{"compound": "(1 0 0)-oriented C54 TiGe2 surface", "system": "3.7-Å-thick slab", "method": "DFT-LDA", "remark": "doubtful: it includes the strain energy of another functional's geometry", "specific surface energy [J/m²]": 1.72}
{"compound": "In3Ga3Al2N8", "space_group": "Cm", "system": "Ge substituting for Al (site 1 of 2), 1 in 4", "method": "GGA-PBE", "lattice constant a [Å]": 22.65, "unit cell dimension b [Å]": 3.329, "c lattice constant [Å]": 5.785, "average distance from the dopant site to its 4 nearest neighbors [Å]": 1.975, "relative change in volume per atom [%]": 1.232}
{"compound": "(0 0 1)-oriented rock-salt ZrN surface", "space_group": "Fm-3m", "system": "11.5-Å-thick slab", "method": "GGA-PBE", "specific surface energy [J/m²]": 1.38}
{"compound": "trigonal SnGe3", "space_group": "P3m1", "system": "Sb_{Ge} (next to 4 Ge), 1-in-27 replacement", "method": "DFT-LDA", "remark": "doubtful", "mean density of states in a window of roughly ±0.4 eV centred on E_F [states/eV per atom]": 0.153}
{"compound": "(11-20)-oriented trigonal Hg2SeTe surface", "space_group": "P3m1", "system": "9.1-Å-thick slab", "method": "DFT-LDA", "calculated E_g (direct) [eV]": 0.636}
{"compound": "Mn2AgAl", "space_group": "P4/mmm", "system": "Cu substituting for Mn, 12.5% Cu", "method": "DFT-LDA", "remark": "not the ground state", "lattice constant a [Å]": 2.702, "c lattice constant [Å]": 7.253, "average distance from the dopant site to its 12 nearest neighbors [Å]": 2.664, "relative change in volume per atom [%]": 0.170}
{"compound": "Nb2C", "system": "(10-10) film, about 11 Å thick, with Ti for the outermost Nb", "method": "DFT-LDA", "calculated VBM–CBM gap [eV]": 0.00}
{"compound": "β-ZrNCl", "system": "free-standing 2D crystal, thickness 1 layer", "method": "r2SCAN+rVV10", "harmonic mean of the directional hole effective masses [m0]": 2.304}
{"compound": "(11-20)-oriented rhombohedral Al4GaP3As2 surface", "space_group": "R3m", "system": "5.9-Å-thick slab", "method": "GGA-PBEsol", "conduction band minimum below the vacuum level [eV]": 5.16}
{"compound": "VS2", "space_group": "R-3m", "method": "r²SCAN", "mean density of states in a window of roughly ±0.2 eV centred on E_F [states/eV per atom]": 0.683, "Fermi velocity averaged over the Fermi surface [10⁵ m/s]": 3.327}
{"compound": "ZnSiO3", "space_group": "Imm2", "method": "PBEsol0", "calculated largest E_g near the Fermi energy [eV]": 5.186, "calculated electronic gap between occupied and empty levels [eV]": 5.186}
{"compound": "(0001)-oriented hexagonal SnMn3 surface", "space_group": "P63/mmc", "system": "4.3-Å-thick slab", "method": "GGA-PBE", "work function [eV]": 4.25}